First-principles data

Al₇Ga₈FeMg₈O₃₂ in C2, monoclinic by HSE06 hybrid DFT => computed band-gap energy 3.9 eV
CuGeTeO₆ in C2, monoclinic by r2SCAN meta-GGA => K0 140 GPa
CdLuBaPSe₂ in Cmcm, orthorhombic by r2SCAN+rVV10 => magnetic moment per atom 0.0 Bohr magnetons per atom
Mo₂Nb₂CrO₁₄ in Cm, monoclinic by r2SCAN+rVV10 => magnetic moment per atom 0.0 Bohr magnetons per atom
Y3Zr2Sn2Sb in Cmcm, (100) surface by r2SCAN meta-GGA => surface energy per unit area 1.2 J m-2
Bi16Ge2Si10O47(O2) in P1 by HSE06 hybrid DFT => computed band gap with SOC 4.52 eV, density 6.64 g/cm3, E_compound − E_competing phases 27 meV/atom
Zn₂₂Mg₂S₂₃ in Pm, monoclinic by r2SCAN meta-GGA => formation energy from the elements -1.0 eV/atom
Sn₁₉In₂Sr₁₉O₄₀ in C2, monoclinic by HSE06+D3 => volume per atom 20 Å^3/atom
Ti₄Cd₃PbO₁₂ in R3̄, rhombohedral by r2SCAN meta-GGA => volume per atom 13 Å^3/atom
MgBe2S3 in Cmc21 by HSE06 hybrid DFT => computed smallest valence-to-conduction band separation at the same k-point 5.06 eV, density 2.30 g/cm3, E_compound − E_competing phases 39 meV/atom
Sr7Mg4Cd13As16 in P-3m1 by r2SCAN+rVV10 => computed band-gap energy 0.3 eV
InAlBr4 in Pnna, (001) surface by r2SCAN meta-GGA => surface energy per unit area 0.0 J m-2
ScBiBa₂O₆ in Fm3̄m, cubic by r2SCAN+rVV10 => magnetic moment per atom 0.0 Bohr magnetons per atom
Ca₄Ba₃Ge₁₃ in P2₁/m, monoclinic by r2SCAN meta-GGA => density 4.95 g/cm3, E_coh 3.80 eV/atom, DOS at EF 0.132 per eV per atom
Ir₃YbB in Pm3̄m, cubic by r2SCAN meta-GGA (remark: the magnetic order is undecided) => largest atomic magnetic moment 0.65 μB, net magnetization 0.10 T, Fermi-level spin polarization magnitude 68 %
Ni2Cd3Ge in Fd-3m by r2SCAN+rVV10 => density 9.45 g/cm3, E_compound − E_competing phases 1 meV/atom, E_coh 3.12 eV/atom, DOS at EF 0.37 per eV per atom